Simulation summary

Calculations on a neutral N interstitial in Pt4Cu3Sn (I4/mmm) (32-atom cell, from the pure elements) with HSE06 (remark: doubtful: it includes the strain energy of another functional's geometry) yield an energy of formation of 3.78 eV.